Simulation summary

crystal; space group; system; method; result
Rh2PdSi3; P212121; -; r2SCAN meta-GGA; net moment 0.00 μB per atom
Mn2CoZn; P42/mnm; (310) surface; r2SCAN meta-GGA; surface energy 1.80 J/m²